Computed values

## hydroxylated monoclinic ZrO2(-111), with 4.5 bridging OH per nm², carrying the product of O-H* + Ru(cymene)(chd) → O-Ru(cymene)(chd·H)*, H2 adsorbed, 1.33 nm² cell
r2SCAN+rVV10 results
dipole moment change per cell upon adsorption (positive end outward = positive): 0.02 e Å
zero-point energy correction to the adsorption energy: 0.10 eV
adsorption entropy ΔS_ads at 250 °C and 1 bar, harmonic approximation: -99 J/(mol K)

## clean W(110) surface, reaction [C4H9S]* + Hf(NEtMe)4 → NEtMe* + [C4H9S]Hf(NEtMe)3 (Hf(NEtMe)4 = tetrakis(ethylmethylamido)hafnium) at a full inhibitor layer of butanethiol (bound by BuSH → C4H9S* + ½ H2; 6.1 per nm²), less one molecule per cell,, 1.48 nm² supercell
r2SCAN+rVV10 results
remark: not checked against measurements; from a constrained structure, not a true saddle; the reference layer relaxed to a lower form
transition-state level, with the zero of energy at the separated reactants: 6.92 eV
ETS − EIS, with the adsorbed state as initial state (IS): 7.64 eV

## bare TiN(100), reaction Ru(tmm)(CO)3 → Ru(tmm)(CO)2* + CO* (Ru(tmm)(CO)3 = tricarbonyl(trimethylenemethane)ruthenium) at a full inhibitor layer of benzoic acid (bound by PhCOOH → C7H5O2* + ½ H2; 5.6 per nm²), less one molecule per cell,, 1.78 nm² cell
rev-vdW-DF2//r2SCAN+rVV10 results
remark: not checked against measurements; from a constrained structure, not a true saddle; other bonds change too
transition-state level, with the zero of energy at the separated reactants: 4.07 eV
ETS − EIS, with the adsorbed state as initial state (IS): 4.39 eV
change in transition-state energy on inhibition, inhibited minus uninhibited, most favourable site on each surface: 4.36 eV

## amorphous HfO2 with 6.7 OH per nm², reaction Ge2H6 → Ge2H5* + H* (with the H going to the surface's O), 1.19 nm² cell
r2SCAN+rVV10 results
remark: not checked against measurements; one patch of a glass that a learned potential made; other bonds change too
E(adsorbed products) − E(separated reactants), with the surface annealed: -0.27 eV